Within r2SCAN, orthorhombic La3Ni2O7 (Cmcm, No. 63) is found to have a magnetization M of 0.00 μB per atom.
La3Ir3O11 (Pn-3) was studied in r2SCAN, where its magnetization M equals 0.03 μB per atom.